Simulation summary

According to DFT-r2SCAN, MgB<sub>2</sub>C<sub>6</sub> (No. 162) has a mass per unit volume of 2.31 g/cm^3, an E<sub>compound</sub> − E<sub>competing</sub> phases of 104 meV atom⁻¹, a cohesive energy of the solid of 6.66 eV per atom and a DOS at E<sub>F</sub> of 0.00 per eV per atom.

According to r2SCAN+rVV10, ScMnInBi<sub>3</sub> (No. 160) has a mass per unit volume of 7.86 g/cm^3, an E<sub>compound</sub> − E<sub>competing</sub> phases of 165 meV atom⁻¹, a cohesive energy of the solid of 3.15 eV per atom and a DOS at E<sub>F</sub> of 0.41 per eV per atom.

At the r2SCAN+rVV10 level, MgAuInS<sub>2</sub> (No. 11) shows a mass per unit volume of 6.47 g/cm^3, an E<sub>compound</sub> − E<sub>competing</sub> phases of 54 meV atom⁻¹, a cohesive energy of the solid of 3.82 eV per atom and a DOS at E<sub>F</sub> of 0.08 per eV per atom.

According to r2SCAN+rVV10, SrRu<sub>2</sub>Te<sub>5</sub> (No. 14) has a mass per unit volume of 7.18 g/cm^3, an E<sub>compound</sub> − E<sub>competing</sub> phases of 133 meV atom⁻¹ and a cohesive energy of the solid of 4.17 eV per atom.

At the r2SCAN+U+rVV10 level, Bi<sub>2</sub>CoO<sub>5</sub> (No. 1) shows a mass per unit volume of 8.82 g/cm^3 and an E<sub>compound</sub> − E<sub>competing</sub> phases of 19 meV atom⁻¹.

At the r2SCAN+rVV10 level, Si<sub>3</sub>PCl (No. 12) shows a mass per unit volume of 2.27 g/cm^3, an E<sub>compound</sub> − E<sub>competing</sub> phases of 51 meV atom⁻¹ and a cohesive energy of the solid of 4.26 eV per atom.

According to DFT-r2SCAN, ZnNbF6 (P21) has a mass per unit volume of 4.43 g/cm^3, an E<sub>compound</sub> − E<sub>competing</sub> phases of 70 meV atom⁻¹ and a cohesive energy of the solid of 4.59 eV per atom.

At the r2SCAN+rVV10 level, Sn<sub>2</sub>Ge<sub>2</sub>Sb<sub>5</sub> (No. 166) shows a mass per unit volume of 6.56 g/cm^3, an E<sub>compound</sub> − E<sub>competing</sub> phases of 107 meV atom⁻¹, a cohesive energy of the solid of 3.13 eV per atom and a DOS at E<sub>F</sub> of 0.47 per eV per atom.

At the r2SCAN+U+rVV10 level, Pb4Fe3ScO4(BO3)4 (P-1) shows a mass per unit volume of 6.28 g/cm^3 and an E<sub>compound</sub> − E<sub>competing</sub> phases of 5 meV atom⁻¹.

At the r2SCAN+U level, Mg<sub>4</sub>Ni<sub>2</sub>TcO<sub>8</sub> (No. 59) shows a mass per unit volume of 4.85 g/cm^3 and an E<sub>compound</sub> − E<sub>competing</sub> phases of 44 meV atom⁻¹.

At the DFT-r2SCAN level, SrRh<sub>2</sub>Se<sub>4</sub> (No. 59) shows a mass per unit volume of 5.97 g/cm^3, an E<sub>compound</sub> − E<sub>competing</sub> phases of 60 meV atom⁻¹ and a cohesive energy of the solid of 4.24 eV per atom.

According to DFT-r2SCAN, YCoO<sub>3</sub> (No. 9) has a mass per unit volume of 5.30 g/cm^3 and a cohesive energy of the solid of 5.97 eV per atom.